compound	symmetry	theory	result
Ca3Ni4Sn2	C2/m	r2SCAN	unscreened free-carrier plasma energy ħω_p 3.65 eV; unscreened plasma energy (minimum over polarisation directions) 1.93 eV; lowest plasmon energy 12.10 eV; plasmonic figure of merit −ε′/ε″ at 633 nm 0.16; solar absorptance of an opaque sample 44 %; fraction of daylight transmitted by a 10-nm-thick film 36 %
hcp Tm	P6_3/mmc	r2SCAN	plasma frequency 3.46 eV; root-mean-square Fermi velocity 4.08 ×10⁵ m/s; bulk resistivity × electron mean free path 17.2 ×10⁻¹⁶ Ω m²; lowest plasma frequency ω_p 3.16 eV; maximum plasma frequency 3.99 eV; resistivity–mean free path product along the best axis 14.0 ×10⁻¹⁶ Ω m²
Zr2Ti2Co2In5	P2/m	r2SCAN	maximum integrated spin magnetization within an atomic sphere 1.03 Bohr magnetons
LaH(CN2)	P21/m	HSE06	calculated smallest valence-to-conduction band separation at the same k-point 4.24 eV; calculated band gap with SOC 4.13 eV
TbErAg2S4	Cmm2	r2SCAN shifted to the HSE06 gap	RI at 589 nm (along a) 2.81; b-axis refractive index at 589 nm 2.81; index of refraction along c at a wavelength of 589 nm 2.73
InSb3F18	P-3c1	r2SCAN+rVV10	shear modulus μ 15.7 GPa; Young's modulus 38.6 GPa; lateral contraction ratio ν 0.23; D_calc 4.65 g/cc; incompressibility K 23.7 GPa; universal anisotropy index A^U 0.07
ErCuAs2	P4/nmm	r2SCAN	plasma frequency 5.43 eV; root-mean-square Fermi velocity 10.9 ×10⁵ m/s; bulk resistivity × electron mean free path 20.2 ×10⁻¹⁶ Ω m²; lowest plasma frequency ω_p 1.24 eV; maximum plasma frequency 6.59 eV; resistivity–mean free path product along the best axis 13.8 ×10⁻¹⁶ Ω m²
C16H15AgClN3	P-1	r2SCAN+rVV10	formation energy relative to the convex hull 253 meV per atom; cohesive energy 4.91 eV per atom; D_calc 1.77 g/cc
BaAlSi4O3N5	Cmc2_1	r2SCAN	stiffness coefficient c11 325 GPa; stiffness coefficient c12 60.5 GPa; stiffness coefficient c13 93.2 GPa; stiffness coefficient c22 223 GPa; stiffness coefficient c23 106 GPa; stiffness coefficient c33 293 GPa
La3Rh7Pd2	R-3m	r2SCAN	electric field gradient (EFG) V_zz at palladium nuclei -5.82 ×10²¹ V/m²; EFG asymmetry (Pd) 0.00; absolute value of eQV_zz/h at the palladium nucleus 92.9 MHz; highest nuclear quadrupole resonance frequency of palladium 27.9 MHz
Rb8I4Br3Cl	R-3m	r2SCAN+rVV10	avg. Bader vol. (Rb) 30.1 Å3; avg. Bader vol. (I) 62.5 Å3; avg. Bader vol. (Br) 49.5 Å3; avg. Bader vol. (Cl) 43.2 Å3
Ti2TaB	Cmcm	r2SCAN	ε_1 at 633 nm 3.2; Im(ε) at 633 nm 27